First-principles data

Crystal & Space group & Theory & Principal component of the electric field gradient at the sulfur site [×10²¹ V/m²] & (Vxx − Vyy)/Vzz at the S site & Absolute value of eQV_zz/h at the sulfur nucleus [MHz] & Highest-frequency S NQR line [MHz] \\
\hline
Sm2H4S & R-3m & DFT (r2SCAN) & 0.39 & 0.00 & 0.651 & 0.326 \\
Sc4ZnC2S & P-6m2 & DFT (r2SCAN) & 2.46 & 0.00 & 4.12 & 2.06 \\